DFT results

r2SCAN meta-GGA predicts that rhombohedral AlB₃P₄ in R3m has a V/N of 13.7 A^3/atom.